Calculated properties

Compound & Symmetry & Method & V/N [Å^3/atom] \\
\hline
monoclinic silver cadmium tin sulfide Ag2CdSnS4 & Pm & r2SCAN meta-GGA & 25 \\
trigonal In5AlAs2Sb4 & P3m1 & r2SCAN meta-GGA & 32 \\